Calculated properties

According to PBEsol, Ba$_{4}$F$_{4}$BrClI$_{2}$ (I4mm) (remark: doubtful) has a hole conductivity effective mass (directional harmonic mean) of 1.105 m₀.

At the PBE level, δ′-NbN(11-20) surface (P6$_{3}$/mmc) (film thickness 4.4 Å) shows an electronic density of states near the Fermi level (within about 0.2 eV) of 0.767 states/eV per atom.